First-principles data

According to LDA, Pb3Si2C3 (space group P3m1) has a volume of 17 Å³ per atom. At the HSE06@PBE level, Mg2ZnO3 (space group P-3m1) (-1.6% uniaxial strain along [0001]) shows a calculated band gap of 5.1 eV. According to HSE06@PBE, ordered Ga$_{0.5}$Al$_{0.5}$P$_{0.5}$As$_{0.5}$ (space group P3m1) has a calculated band gap of 1.8 eV. At the PBEsol level, CrMoCN (space group P3m1) (-1% biaxial strain in the (0001) plane) shows a density of states at the Fermi level of 0.727 states/eV per atom, a mean Fermi velocity of 2.180 10⁵ m/s, a spin polarisation near the Fermi level of 52.14 %, a largest spin moment on one atom of 0.715 μB, an energy relative to the unstrained cell of 1.289 meV/atom and a mean in-plane stress, positive in tension of -2.194 GPa.